formula  theory  result
hexagonal MoS2(0001) deposited on trigonal GaAsO4(0001)  r2SCAN+rVV10  work of separation 0.302 J/m²; shortest distance across 2.77 Å; interface dipole -0.460 eV
interface of Al0.6875Ga0.3125As0.875Sb0.125 with In0.0625Al0.125Ga0.8125P grown on GaAs(001)  HSE06 + spin-orbit coupling  electron barrier from the first layer into the second -0.162 eV; hole barrier from the first layer into the second 0.254 eV; calculated first layer's gap 1.63 eV; calculated second layer's gap 1.72 eV
hexagonal Zr(0001) deposited on trigonal Tm2O2S(0001)  r2SCAN+rVV10  shortest distance across 2.21 Å; interface dipole 1.88 eV
monoclinic tungsten trioxide-structured WO3(010) covered by Ni(001)  r2SCAN+rVV10  spacing 1.40 Å